rev-vdW-DF2//r²SCAN+rVV10 run on Si(111), with one H on each top Si atom, etch step (*Si)SiH2(OH) + HF(g) + H2O(g) → *SiH + H2O(g) + SiH2F(OH)(g) (HF breaking the last Si-Si back bond, with H2O as the proton's relay), 1.15 nm² cell (remark: r2SCAN+rVV10 missed its lab check on barriers) finished: activation barrier relative to the adsorbed state = 1.25 eV, energy of the transition state relative to the isolated reactants = 0.35 eV, backward barrier from the adsorbed product state = 1.90 eV
rev-vdW-DF2//r²SCAN+rVV10 run on amorphous SiO2 surface with an OH density of 4.1 nm⁻², etch step (*O)2Si(OH)2 + HCl(g) → (*O)SiCl(OH)2 + *OH (HCl breaking the Si-O back bond), starting geometry around one Si atom: Si-O bonds of 1.60, 1.63, 1.64 and 1.64 Å, in a cell of 1.45 nm² (remark: r2SCAN+rVV10 missed its lab check on barriers; one patch of a glass that a learned potential made; one site of one small amorphous model; the surface is metastable, as it has a lower form) finished: activation barrier relative to the adsorbed state = 1.34 eV, energy of the transition state relative to the isolated reactants = 1.05 eV, Ea,rev = 1.06 eV, largest cumulative energy rise between any state and a later one on the reaction pathway = 1.34 eV